Calculated properties

Task: estimate the rMS-RPBEl result for Tl₂CdGeSe₄ [I-42m, #121].
Answer: V/N 29 Å3/atom